PBE0-D3(BJ)/SMD//B3LYP-D4 predicts that the aqueous cleavage of the Ge-Ge bond of GeH3-GeH3 (a cluster model of germanium) by F⁻ (3 further explicit waters, etchant at 1 mol/L, direct path with no adduct) (remark: this method missed its lab check; no saddle was found, so a constrained structure stands in for it) has a Gibbs energy at 25 °C of transition state 1 (Ge–F formation with Ge–Ge scission) with respect to the infinitely separated reactants of 141.0 kJ mol⁻¹ and a ΔG(separated reactants → transition state 2) for forming the Ge–O bond at 25 °C of 142.9 kJ mol⁻¹. PBE0-D3(BJ)/SMD//B3LYP-D4 gives the cleavage of the Si–O bond by aqueous F⁻ in the SiF₃-OSi(OH)₂F cluster model of SiO₂ (plus 3 explicit H2O, etchant conc. 1 M, proceeding associatively) (remark: this method missed its lab check; no saddle was found, so a constrained structure stands in for it; in ωB97M-V/SMD it lies below a neighboring minimum, so is no barrier from that side) a G(TS1) − G(separated reactants) for Si–F formation at 25 °C of 1.1 kJ mol⁻¹.